Simulation summary

WSbBr (space group P$\bar{6}$m2); rev-vdW-DF2 (remark: doubtful: it includes the strain energy of another functional's geometry); ΔH$_{f}$: 0.4 eV atom⁻¹
Pd$_{5}$Hg intermetallic (space group P3m1), -0.5% biaxial strain in the (11-20) plane; DFT (PBE); strain perpendicular to the (11$\bar{2}$0) plane: 0.741 %
TaCrN$_{2}$ (tantalum chromium nitride) (space group P$\bar{6}$m2), on the lattice of TaVN2; DFT (PBE); net magnetic moment μ: 0.2 μB per atom
LaYAl$_{2}$O$_{6}$ (lanthanum yttrium aluminum oxide) (space group R32); DFT (r2SCAN); electron band mass: 1.23 mₑ